crystal & space group & method & remark & result \\
\hline
Bi2 O1 Sr4 & I4mm, #107 & r2SCAN + spin-orbit coupling & The undoped crystal's own electrons and holes change the coefficient by 10 μV/K or more up to 10¹⁸ per cm³ at 900 K, and the second set's often at heavier doping and lower temperature too. Those values hang on the gap, and on giving electrons and holes the same relaxation time. r2SCAN usually makes a gap too narrow. HSE06 gives these bands a gap of 0.88 eV & intrinsic Seebeck coefficient at 600 K with DOS scattering -279 uV/K; intrinsic Seebeck coefficient at 900 K with DOS scattering -205 uV/K \\
As3 Ga2 In1 & Cc, #9 & r2SCAN + spin-orbit coupling & The undoped crystal's own electrons and holes change the coefficient by 10 μV/K or more up to 10¹⁸ per cm³ at 900 K, and the second set's often at heavier doping and lower temperature too. Those values hang on the gap, and on giving electrons and holes the same relaxation time. r2SCAN usually makes a gap too narrow. HSE06 gives these bands a gap of 0.91 eV & intrinsic Seebeck coefficient at room temperature with DOS scattering -914 uV/K; intrinsic Seebeck coefficient at 600 K with DOS scattering -437 uV/K; intrinsic Seebeck coefficient at 900 K with DOS scattering -278 uV/K \\
AgGa5Te8 & C2 & r2SCAN + spin-orbit coupling & The undoped crystal's own electrons and holes change the coefficient by 10 μV/K or more up to 10¹⁸ per cm³ at 300 K, up to 10¹⁹ at 600 K and up to 10²⁰ at 900 K, and the second set's often at heavier doping and lower temperature too. Those values, of which some even have their sign reversed, hang on the gap, and on giving electrons and holes the same relaxation time. r2SCAN usually makes a gap too narrow. HSE06 gives these bands a gap of 0.56 eV & intrinsic Seebeck coefficient at room temperature with DOS scattering -330 uV/K; intrinsic Seebeck coefficient at 600 K with DOS scattering -199 uV/K; intrinsic Seebeck coefficient at 900 K with DOS scattering -152 uV/K \\
As4 Ge1 Se7 & P-3m1, #164 & r2SCAN + spin-orbit coupling & The undoped crystal's own electrons and holes change the coefficient by 10 μV/K or more up to 10¹⁹ per cm³ at 600 K and up to 10²⁰ at 900 K, and the second set's often at heavier doping and lower temperature too. Those values, of which some even have their sign reversed, hang on the gap, and on giving electrons and holes the same relaxation time. r2SCAN usually makes a gap too narrow. HSE06 gives these bands a gap of 0.66 eV & intrinsic Seebeck coefficient at room temperature with DOS scattering -760 uV/K; intrinsic Seebeck coefficient at 600 K with DOS scattering -364 uV/K; intrinsic Seebeck coefficient at 900 K with DOS scattering -233 uV/K \\
RuAl2 & I4/mmm & r2SCAN + spin-orbit coupling & The undoped crystal's own electrons and holes change the coefficient by 10 μV/K or more up to 10¹⁹ per cm³ at 300 K, up to 10²⁰ at 600 K and up to 10²⁰ at 900 K, and the second set's often at heavier doping and lower temperature too. Those values hang on the overlap, and on giving electrons and holes the same relaxation time. HSE06 gives these bands a gap of 0.45 eV & intrinsic Seebeck coefficient at room temperature with DOS scattering 98 uV/K; intrinsic Seebeck coefficient at 600 K with DOS scattering 85 uV/K; intrinsic Seebeck coefficient at 900 K with DOS scattering 72 uV/K \\
As1 Sb1 Te3 & C2/m, #12 & r2SCAN + spin-orbit coupling & The undoped crystal's own electrons and holes change the coefficient by 10 μV/K or more up to 10¹⁸ per cm³ at 300 K, up to 10¹⁹ at 600 K and up to 10²⁰ at 900 K, and the second set's often at heavier doping and lower temperature too. Those values, of which some even have their sign reversed, hang on the gap, and on giving electrons and holes the same relaxation time. r2SCAN usually makes a gap too narrow. HSE06 gives these bands a gap of 0.35 eV & intrinsic Seebeck coefficient at room temperature with DOS scattering 208 uV/K; intrinsic Seebeck coefficient at 600 K with DOS scattering 6 uV/K; intrinsic Seebeck coefficient at 900 K with DOS scattering -52 uV/K \\
Be1 Cu2 Ge1 Te4 & I-4, #82 & HSE06 + spin-orbit coupling & - & intrinsic Seebeck coefficient at room temperature with DOS scattering -315 uV/K; intrinsic Seebeck coefficient at 600 K with DOS scattering -146 uV/K; intrinsic Seebeck coefficient at 900 K with DOS scattering -63 uV/K \\
P4 Sr3 & Fdd2, #43 & HSE06 + spin-orbit coupling & - & intrinsic Seebeck coefficient at 900 K with DOS scattering -714 uV/K \\